Calculated properties

Compound; Symmetry; System; Functional; Result
zinc aluminate spinel; #227; Cr at the Al position, sublattice concentration 1/8; r2SCAN+rVV10; "calculated max. energy gap near EF 3.432 eV; calculated occupied-unoccupied gap 3.432 eV"
orthorhombic CaAu2; #74; neutral H interstitial, 24 atoms per supercell; DFT-r2SCAN; DOS within ~0.4 eV of EF 0.310 states/eV per atom
monoclinic mercuric sulfide; #5; -; DFT-PBEsol; hole effective mass (harmonic mean over directions) 1.071 mₑ
monoclinic HfZr2TaSe8; #10; neutral Se vacancy (next to 2 Hf and 1 Zr), 24-atom supercell, referenced to the pure elements; r2SCAN+D3(BJ); formation enthalpy 4.08 eV